DFT-HSE06 run on a Ga vacancy near the interface of HfO2 on GaN(0001), 3.5 Å into the GaN from interface 1, the Ga face, (0001), of GaN against HfO2, at a site bonded to 4 N (remark: one site in one model; the defect moves or rebonds away from this site; this method missed its lab check) finished: A_iso(14N) of the atom with the highest spin population, q = +2 = 49.9 MHz
DFT-HSE06 run on near-interfacial V_O defect with one N atom added, a-SiO2 on a-InGaZnO4, at a depth of 1.2 Å in amorphous InGaZnO4 from interface 2 (remark: one site in one model; the defect moves or rebonds away from this site; this method missed its lab check) finished: A_iso(14N) of the atom with the highest spin population, q = +4 = 52.0 MHz
DFT-HSE06 run on N-on-O substitution close to the Al2O3/GaN(0001) heterointerface, a-Al2O3/GaN(0001) (Ga face) interface 1, site in the a-Al2O3 1.1 Å from the interface, 2 Al + 1 Ga neighbours (remark: one site in one model; this method missed its lab check) finished: A_iso(14N) of the atom with the highest spin population, q = +3 = 27.0 MHz
DFT-HSE06 run on O vacancy decorated with 2 F atoms in the interfacial region of SiO2 on the polar faces of Al0.25Ga0.75N, a-SiO2, 1.0 Å from interface 1 on metal-polar Al0.25Ga0.75N(0001) (remark: one site in one model; this method missed its lab check) finished: A_iso(14N) of the atom with the highest spin population, q = +1 = 32.9 MHz
DFT-HSE06 run on gallium vacancy near the heterointerface of pseudomorphic Al0.5Ga0.5N grown on GaN(0001), 4.2 Å into GaN from interface 2, N-polarity (000-1) face of GaN touching Al0.5Ga0.5N, 4 bonds to N (remark: one site in one model; this method missed its lab check) finished: A_iso(14N) of the atom with the highest spin population, q = -1 = 18.8 MHz
DFT-HSE06 run on Ga dangling bond with three N back-bonds and added CH3 near the Si3N4 interface on the polar faces of GaN, 0.6 Å deep in GaN, interface 1, Ga-face (0001) GaN/Si3N4 (remark: one site in one model; its depth differs with its charge; this method missed its lab check) finished: A_iso(14N) of the atom with the highest spin population, q = +1 = 25.9 MHz
DFT-HSE06 run on V_O + NH complex near the a-La2O3/a-SiO2 interface, at a depth of 1.8 Å in amorphous La2O3 from interface 1 (remark: one site in one model; the passivant doesn't stay bonded at the defect; this method missed its lab check) finished: A_iso(14N) of the atom with the highest spin population, q = +5 = 32.7 MHz
DFT-HSE06 run on N_O point defect close to the interface of amorphous HfO2 on amorphous InGaZn4O7, mixed Hf/Zn coordination (2 Hf, 1 Zn), 0.2 Å inside a-InGaZn4O7 from interface 2 (remark: one site in one model; this method missed its lab check) finished: A_iso(14N) of the atom with the highest spin population, q = +2 = 29.3 MHz
DFT-HSE06 run on N on O's site with added H near the interface of amorphous Al2O3 on ZnO(11-20), located in ZnO, interface 1 at a distance of 2.3 Å (remark: one site in one model; the passivant doesn't stay bonded at the defect; this method missed its lab check) finished: A_iso(14N) of the atom with the highest spin population, q = +4 = 23.1 MHz
DFT-HSE06 run on N_O-H complex near the a-Al2O3/a-InGaZn4O7 interface, at a depth of 0.3 Å in amorphous Al2O3 from interface 1 (remark: one site in one model; this method missed its lab check) finished: A_iso(14N) of the atom with the highest spin population, q = +1 = 20.8 MHz